- Ga3 Ge1 In4 Zn4 (space group P1): r²SCAN (remark: doubtful: the reference from which the result counts may be unsound) ZnInGa–ZnInGe mixing energy (C2/m endmembers as reference) -0.764 meV atom⁻¹